Computed values

a-InGaZnO₄ cooled at a rate of 270 × 10¹² K/s, O atom (bonded to 2 In and 1 Ga; 3.39 Å from the defect) at interstitial H (charge -1; as a hydroxyl; nearest metals Ga at 2.3 Å, Ga at 2.6 Å, In at 2.9 Å, Ga at 2.9 Å and Zn at 3.0 Å) by DFT-r2SCAN (remark: not checked against measurements; a learned potential made the glass; metals trap two of the electrons, and in HSE06 such forms are almost never as stable as charge +1; includes a lasting rearrangement of the glass; without the cell's charged background, about 0.2 eV higher per unit of positive charge; with the core hole its sign may differ) => O 1s binding energy shift in the initial-state approximation, relative to the O mean in the pristine film 0.17 eV, O 1s BE shift (initial state only, same atom, defective minus pristine) -0.31 eV